DFT results

We ran HSE06 on r²SCAN geometries on an O atom (bonded to 1 In, 1 Ga and 1 Zn; 3.49 Å from the defect) at interstitial H (charge -1; as H on metal; nearest metals Zn at 1.7 Å, Zn at 1.7 Å, Zn at 2.6 Å, Zn at 2.8 Å and Zn at 3.3 Å) in InGaZnO$_{4}$ (amorphous) (remark: such values missed their lab check; a learned potential made the glass; usually not the lowest form at this charge; includes a lasting rearrangement of the glass) and found that its ¹⁷O quadrupole coupling constant (C_Q) is 5.13 MHz.